First-principles data

compound	method	result
Fm-3m PbSe(100) on Pnma YCuS2(100)	r2SCAN+rVV10 with HSE06 band edges	valence band offset of PbSe with respect to YCuS₂ 1.11 eV
PtTeSe/WSe₂ vdW heterojunction	HSE06 with r2SCAN's spin-orbit shift	theoretical bandgap of WSe₂ 1.720 eV; theoretical bandgap of PtTeSe 1.131 eV